DFT results

crystal & symmetry & case & method & remark & result \\
\hline
gas-phase reaction InH2(OEt) → InH3 + MeCHO & - & - & ωB97M-V//PBE0-D3(BJ) & not checked against measurements & activation enthalpy at 298 K (one step) 104.2 kJ/mol; Gibbs energy of activation at 298 K and 1 bar (one step) 107 kJ/mol; Gibbs energy of activation at 500 K and 1 bar (one step) 109 kJ/mol; Gibbs energy of activation at 700 K and 1 bar (one step) 110 kJ/mol \\
amorphous InGaZnO4 with 6.9 OH per nm² & - & Si atom (bonded to H and 3 N, and to O of the surface) of intact adsorbed SiH(NMe2)3, coverage 0.86 per nm² & r2SCAN ΔSCF on r2SCAN+rVV10 geometries & not checked against measurements; one small patch, and a learned potential made the glass; the surface is metastable, as it has a lower form; at best metastable, as a reacted form is lower & core-level Si 2p3/2 binding-energy shift (relative to Si bonded to H and 3 N in gaseous SiH(NMe2)3) -0.09 eV; initial-state part of the Si 2p3/2 shift (relative to Si bonded to H and 3 N in gaseous SiH(NMe2)3) 1.10 eV; final-state (screening) part of the Si 2p3/2 shift (relative to Si bonded to H and 3 N in gaseous SiH(NMe2)3) -1.19 eV \\
slab model of the monoclinic Hf0.5Zr0.5O2 (010) surface (P21/c, free-standing, 7 cation layers) & - & alternating Hf/Zr atomic layers, clean surfaces & LDA on r2SCAN+rVV10 geometries & not checked against measurements & surface energy (mean of both faces) 1.67 J/m2; energy relative to the bulk monoclinic (P21/c) phase 396.1 meV per cation; magnitude of the difference between its faces' vacuum levels 0.03 eV \\
rutile TiO2 & P42/mnm & interstitial F & DFT-HSE06 & a lower state may be missing; this method missed its lab check & lowest stable charge -1 e \\
CH3NCH on the Si-terminated (10-12) surface of NbSi2 & - & - & rev-vdW-DF2 & this method missed its lab check & formation energy (against CH4(g), NH3(g) and H2(g)) 1.61 eV \\
VO(OiPr)3 adsorbed on α-cristobalite SiO2(101) with 4.9 single silanols per nm² & - & coverage 0.61 per nm², intact & r2SCAN+rVV10 & - & net Bader charge on the adsorbate 0.07 e; vacuum level shift on adsorption -0.58 eV \\
arsenic–tin neutral-atom pair in isolation & - & lowest electronic state found, positive when Sn carries the partial positive charge & scalar-relativistic r2SCAN & - & dipole moment (2.2 Å apart) 1.95 D \\
Cu(111) (clean surface) & - & surface Cu atom (bonded to 9 Cu, and to Cl and Al of the adsorbate; 0.1 Å above the adsorbate-free surface's top heavy atom) beside intact adsorbed AlMe2Cl, adsorbate coverage of 1.14 per nm² & r2SCAN+rVV10 & - & shortest bond length Cu-Cu 2.53 Å; longest bond length Cu-Cu 2.56 Å; bond length Cu-Cl (to the adsorbate) 2.39 Å; bond length Cu-Al (to the adsorbate) 2.80 Å \\
breaking of the silicon-silicon bond in Si(OH)F2-SiH3 (a molecular model of silicon) by the HF2⁻ ion in water & - & 3 extra explicit H2O, [etchant] = 1 M, associative pathway & DLPNO-CCSD(T)/CBS//B3LYP-D4 plus ωB97M-V/SMD solvation & this method missed its lab check; the change with temperature is unreliable & log10 of the Eyring rate per bond in s⁻¹ (80 °C, 1 mol/L of etchant) 2.6 \\
hexagonal Si3N4 (silicon nitride) & P63/m & cleavage along a (10-10) plane decorated with H interstitials, β-Si3N4-type structure, 4.53 H per nm² or 1 per primitive cell of the plane, neutral cell, cut between atomic planes 1.24 Å apart, with Si outermost on both sides, with H on the relaxed surface after cleaving & DFT-r2SCAN & - & Bader charge of H 0.44 e; shortest H-N distance 1.01 Å; height of H above the outermost host atom 0.39 Å; magnetic moment of H 0.00 μB \\
non-crystalline Al2O3 with 7.2 surface OH groups per square nanometer & - & reaction O-H* + MoO2Cl2 → O-MoO2Cl* + HCl at a full inhibitor layer of butyl(dimethylamino)dimethylsilane (bound by SiMe2(nBu)(NMe2) + H* → SiC6H15* + C2H7N; 2.7 per nm²), less one molecule per cell,, at a gas pressure of 10 Pa, in a 1.11 nm² simulation cell & transition-state theory on rev-vdW-DF2//r2SCAN+rVV10 & not checked against measurements; one patch of a glass that a learned potential made; the reference layer relaxed to a lower form; the slab has a lower form; with estimated vibrations & Arrhenius activation energy of the reaction from the adsorbed state (400 °C) 0.85 eV; log10 of the rate constant of the reaction from the adsorbed state in s⁻¹ (400 °C) 6.9; log10 of the reverse rate constant in s⁻¹ (400 °C) 9.0; log10 of the reaction probability per collision (400 °C) -6.0 \\
aminated m-HfO2(001) surface with bridging NH2 and bridging OH coverages of 3.8 and 3.8 nm⁻², respectively & - & Hf atom (in C6H18HfN3; bonded to 3 N, and to N and 2 O of the surface) of the adsorbed product of the step N-H* + Hf(NMe2)4 → N-Hf(NMe2)3* + HNMe2, adsorbate coverage of 0.95 per nm² & r2SCAN ΔSCF on r2SCAN+rVV10 geometries & its lab check passed, but had no case like this; the surface is metastable, as it has a lower form; its calibration, in a metal, may not carry over; the product may have lower forms; less sure for a transition metal in a compound & core-level Hf 4f7/2 binding energy (from the vacuum level of the adsorbate-free surface, calibrated to one measured line) 19.86 eV \\
third transition state in the aqueous cleavage of the Si-N bond of Si(NH2)3-NH2 (a cluster model of silicon nitride) by H3PO4 with H3O⁺ & - & 3 further explicit waters, etchant at 1 mol/L, its parts already together, associative path; at this point: Si-O forms & B3LYP-D4/C-PCM & - & Si-N distance (bond to the leaving group) 1.930 Å; magnitude of the imaginary frequency 112 cm-1; Si-O distance (forming bond) 2.365 Å; angle between the forming bond and the bond to the leaving group 90 degrees \\
nickel–zirconium neutral-atom pair in isolation & - & lowest-energy electronic state found & scalar-relativistic r2SCAN & - & highest occupied orbital energy (0.6 Å apart) -3.18 eV; highest occupied orbital energy (0.7 Å apart) -3.76 eV; highest occupied orbital energy (0.8 Å apart) -3.75 eV; highest occupied orbital energy (0.9 Å apart) -3.87 eV; highest occupied orbital energy (1 Å apart) -3.98 eV; highest occupied orbital energy (1.1 Å apart) -4.02 eV \\
CH2NH2* → CH2* + NH2* on Co/Si-terminated CoSi(100) & - & - & harmonic transition-state theory on optB88-vdW//rev-vdW-DF2 & the same calculation in rev-vdW-DF2 missed its lab check on barriers & log10 of the forward rate constant in s⁻¹ (200 °C) 4.5; log10 of the forward rate constant in s⁻¹ (300 °C) 6.2; log10 of the forward rate constant in s⁻¹ (400 °C) 7.4; log10 of the backward rate constant in s⁻¹ (300 °C, per site at unit coverages) 2.3 \\
4H-SiC & P63mc & interstitial Co, 4H polytype, charge +1, spin 1, about C3v symmetry, nucleus: Co with 6 C at 2.12 to 2.29 Å and 6 Si at 2.12 to 2.53 Å, part of the defect and with the most spin & PBEsol on HSE06 geometries & not checked against measurements & quadrupole coupling eQVzz/h of ⁵⁹Co -4.94 MHz \\
Ir(111) surface with a 1/4 ML (2×2) oxygen overlayer in fcc hollow sites & - & N atom (bonded to 2 C and Si; one of 2 alike) of intact adsorbed SiMe2(NMe2)2, adsorbate coverage of 0.98 per nm² & r2SCAN ΔSCF on r2SCAN+rVV10 geometries & not checked against measurements & core-level N 1s binding-energy shift (relative to N bonded to 2 C and Si in gaseous SiMe2(NMe2)2, after adding the adsorbate-free surface's work function) 0.28 eV; initial-state part of the N 1s shift (relative to N bonded to 2 C and Si in gaseous SiMe2(NMe2)2, after adding the adsorbate-free surface's work function) 2.61 eV; final-state (screening) part of the N 1s shift (relative to N bonded to 2 C and Si in gaseous SiMe2(NMe2)2, after adding the adsorbate-free surface's work function) -2.33 eV \\
MoO2F2_ads + Si(CH3)3_ads → MoO2F_ads + SiF(CH3)3_ads over Mo(110) & - & - & optB88-vdW//rev-vdW-DF2 & the same calculation in rev-vdW-DF2 missed its lab check; a lower minimum lies just before the saddle; only an estimate, as no saddle converged; further bonds break past the saddle & activation barrier from the separately adsorbed reactants 1.51 eV \\
Cu(P(CH3)3) adsorbed on Al-terminated θ-CuAl2(001) precovered with 10.9 Al per nm² & - & supercell area of 1.46 nm² & RPBE//rev-vdW-DF2 & the same calculation in rev-vdW-DF2 missed its lab check on clean surfaces & formation energy (against Cu(s), CH4(g), PH3(g) and H2(g)) 0.73 eV; change in adsorption energy from the clean surface (positive if weaker) -0.12 eV \\
CH3CCH2* → CH3* + CH2C* on N/Ti-terminated TiN(100) & - & - & harmonic transition-state theory on RPBE//rev-vdW-DF2 & - & log10 of the forward rate constant in s⁻¹ (200 °C) -7.5; log10 of the forward rate constant in s⁻¹ (300 °C) -4.2; log10 of the forward rate constant in s⁻¹ (400 °C) -1.8; log10 of the backward rate constant in s⁻¹ (300 °C, per site at unit coverages) 4.0 \\
HfSiO4 glass & - & one H2 molecule, at the bottleneck of one simulation cell, within a ring of 3 Hf, 2 Si and 5 O, centered 2.06 Å from the nearest atom of the unperturbed glass, shortest contact H···O 2.22 Å & rev-vdW-DF2 on r2SCAN+rVV10 geometries & not checked against measurements; a learned potential made the glass; the top is approximate, as no saddle converged & barrier to permeation (highest point of the easiest path through the glass, relative to the free gas) 0.63 eV; barrier to diffusion (highest point of the easiest path through the glass, relative to the lowest site) 0.74 eV \\
formation of CH4 and SiF(OSiH3)3 from Si(CH3)(OSiH3)3 and HF in aqueous solution & - & 1 molar in pure water, molecules treated as undissociated, explicit solvent omitted & PBE0-D3(BJ)/SMD//B3LYP-D4 & checked against only a few measurements; the continuum hydrates HF too weakly & Gibbs energy of reaction at 25 °C -119.4 kJ/mol \\
Ge-substituted Pca2₁ Hf0.5Zr0.5O2, 6.25% of cation sites & - & (111) film with εxx = εyy = +2% in the film plane, one quasirandom Hf15Zr15Ge2O64 supercell, monodomain, index 1 for the long axis, index 3 for the polarization direction relative to fluorite & DFT-r2SCAN & not checked against measurements & piezoelectric constant e31 -6.15 C/m²; piezoelectric constant e32 -3.66 C/m²; piezoelectric constant e15 -0.79 C/m²; piezoelectric constant e24 0.74 C/m² \\
gaseous SnH2Me2 & - & name: dihydridodimethyltin & ωB97M-V//ωB97X-D3(BJ) & not checked against measurements; the ion is at best metastable & adiabatic electron affinity -0.73 eV; anion vertical detachment energy 0.64 eV \\